Calculated properties

Crystal; Space group; System; Method; Valence band maximum below the vacuum level [eV]
PbRu2O6(11-20); P-31m, #162; 10.5 Å thin film; HISS; 6.13